Calculations on Au6AgPd (space group Cmmm) with DFT-PBEsol (remark: without LO-TO splitting) yield a highest Γ-point phonon frequency of 171 cm⁻¹.
Calculations on Ir2SbAsSe2 (space group P21) (-0.75% uniaxial strain along [001]) with DFT-PBEsol (remark: without LO-TO splitting) yield a highest Γ-point phonon frequency of 262 cm⁻¹.
With DFT-PBEsol, we obtain for Zr2Ni4ZnAl (space group P-3m1) a bulk modulus K of 162 GPa.
With DFT (r2SCAN), we obtain for Hf2Nb3Mo (space group Cmmm) an average volume per atom of 18.9 A^3/atom.
With DFT (r2SCAN), we obtain for RhNiCd2 (space group P4/mmm) a lowest zone-center optical phonon frequency (negative if imaginary) of 53.06 cm⁻¹.
Calculations on La2Ag2SiZn (space group P3m1) with HSE03 yield a theoretical electronic band gap of 0.00 eV.
Calculations on Ag2InGaSe4 (space group I-4) with DFT-PBEsol yield a C44 of 21.75 GPa, a Voigt-Reuss-Hill Poisson ratio ν_VRH of 0.370, a longitudinal sound velocity vl (polycrystalline) of 3.700 km s⁻¹, a transverse acoustic velocity vT in polycrystalline form of 1.683 km s⁻¹ and a Debye temperature from elastic constants of 191.2 K.
Calculations on TiTa4Mo (space group P-1) with N12 yield a DOS within ~0.4 eV of EF of 1.268 states/eV per atom.